Compound	System	Method	Remark	Nearest-neighbor Au-Si distance (charge state -3) [Å]	Nearest-neighbor Au-Si distance (charge state -4) [Å]	Nearest-neighbor Au-Si distance (charge state -5) [Å]
zircon-type HfSiO₄	Auᵢ	HSE06	this charge state isn't settled	2.34	2.34	2.35